TeO₂ in Ima2, (100) slab, 10.4 Å thick
functional: DFT (r2SCAN)
remark: doubtful: the cells may differ in a second way, such as a distortion that only some of them made, so their differences needn't come from the stated change
γ_surf: 0.44 J/m2

ordered Cs₀.₂Rb₀.₈F in C2/m, (010) slab, 6.0 Å thick
functional: hybrid DFT (HSE06)
γ_surf: 0.34 J/m2

calcium zirconium oxide (Ca₂ZrO₄) in Pbam, (010) slab, 14.7 Å thick
functional: hybrid DFT (HSE06)
γ_surf: 1.16 J/m2

iridium zinc germanide (IrZn₂Ge) in P6₃/mmc, (0001) slab, 4.1 Å thick
functional: rev-vdW-DF2
remark: doubtful: it includes the strain energy of another functional's geometry
γ_surf: 1.42 J/m2

Hf-Pd-Ni compound HfPdNi in I4mm, (110) slab, 4.6 Å thick
functional: DFT-PBEsol
γ_surf: 1.72 J/m2

Ir-Zn-Al compound Ir₂ZnAl in Fm3̄m, (110) slab, 8.5 Å thick
functional: r2SCAN+SOC
γ_surf: 2.28 J/m2

MnP-type PdGe in Pnma, (110) slab, 4.5 Å thick
functional: r2SCAN+SOC
remark: doubtful: it includes the strain energy of another functional's geometry
γ_surf: 1.22 J/m2

Mg2GeSiN4 in Pmn21, (010) surface, 11.4 Å film
functional: r2SCAN+D3(BJ)-ATM
γ_surf: 1.71 J/m2